## tetragonal YPd2Ge2 in I4/mmm, under uniaxial strain of +1% in the [100] direction, other dimensions fixed
PET-OMat-S (machine-learned potential) results
strain energy per atom: 0.816 meV per atom
σ_uniaxial (tensile > 0): 1.424 GPa